Task: estimate the the study of doping limits (r²SCAN+rVV10, against HSE06's band edges) result for monoclinic gallium telluride (space group No. 12).
Answer: p-type pinning energy relative to the VBM -0.69 eV and n-type pinning energy below the CBM 0.10 eV

Q: What does the study of doping limits (r²SCAN, against HSE06's band edges) give for Na6Mg3Ge4Se12 (space group P2)?
A: The p-type pinning energy relative to the VBM is 1.08 eV, the n-type pinning energy below the CBM is 1.47 eV and the lower of the n-type and p-type doping limits is 1.08 eV.

Q: What does DFT (r2SCAN) give for SrNaB2S4 (space group No. 140)?
A: The formation energy per atom is -0.80 eV per atom.

Q: What does G0W0 from r²SCAN, with spin-orbit coupling where it matters, averaged at 300 K, over all directions give for strontium carbide (SrC2) (space group No. 152) (start: r²SCAN, carriers: electrons)?
A: The mean G₀W₀ electron effective mass is 0.56 mₑ.

Q: What does the study of adsorption in HSE06+D4 (starting from r²SCAN's structures) give for the (110) surface plane of MoZn3N4 (space group No. 215) (slab: large)?
A: The hydrogen adsorption energy E_ads at the HSE06-D4 level is -0.32 eV.

Q: What does HSE06+D3 give for In2P2Se3S5 (space group No. 8)?
A: The calculated band gap is 2.10 eV.

Task: estimate the DFT (r2SCAN) result for NiHf3As7 (space group No. 62).
Answer: total magnetic moment per atom 0.00 μB per atom

Task: estimate the hybrid DFT (HSE06) result for Ca3SrSe4 (space group No. 166).
Answer: calculated lowest direct bandgap 3.75 eV and bandgap calculated with spin–orbit coupling (SOC) 2.79 eV

Task: estimate the DFT (r2SCAN) result for the (012) surface of CdGeO3 perovskite (space group Pnma).
Answer: ionisation energy 6.99 eV

Task: estimate the G0W0 with spin-orbit coupling result for selenium dioxide (SeO2) (space group No. 135).
Answer: calculated band gap 5.81 eV

Q: What does DFT (r2SCAN) give for Ba2NdSbO6 (space group R-3)?
A: The formation energy per atom is -2.86 eV per atom.

Q: What does DFT (r2SCAN) give for the (201) surface plane of Cu3Bi2LuO3Se3 (space group No. 59) (remark: may be polar)?
A: The specific surface energy is 0.68 J/m².

Q: What does DFT (r2SCAN) give for CuIn2AsS2 (space group I-4m2)?
A: The shear modulus μ is 27 GPa and the modulus of elasticity in tension is 70 GPa.

Task: estimate the DFT (r2SCAN) result for Ni2SbTe (space group P-3m1).
Answer: formation energy per atom -0.20 eV per atom

Q: What does DFT (r2SCAN) give for the (201) surface plane of paracelsian (barium aluminosilicate)?
A: The ionisation energy is 6.65 eV.

Task: estimate the hybrid DFT (HSE06) result for magnesium selenide (MgSe) (space group No. 10).
Answer: calculated band gap 2.89 eV
In experiments on MgSe (zinc blende, F-43m), the band gap is 4.05 eV (300 K).